DFT results

Q: What does r2SCAN give for substitutional Au on the Ta site in amorphous Ir45Ta55 (site average) (remark: this method missed its lab check; a learned potential made the glass; only 1 site gave a value; sites were chosen for an easy hop of the host's atom)?
A: The ΔEa vs Ta self-diffusion, vacancy hop (barrier difference − binding) is -0.63 eV.

Q: What does r2SCAN give for substitutional Ni on the Ta site in amorphous Ni50Ta50 (site average) (remark: this method missed its lab check; a learned potential made the glass; only 2 sites gave a value; sites were chosen for an easy hop of the host's atom)?
A: The ΔEa vs Ta self-diffusion, vacancy hop (barrier difference − binding) is 0.93 eV.